DFT results

| Compound | Space group | Case | Theory | Remark | E$_f$ [eV] |
|---|---|---|---|---|---|
| Sr2Bi3 | Pnna | neutral Sr vacancy (site 2 of 2), 40-atom cell, Bi-rich | DFT-PBEsol | doubtful | 0.96 |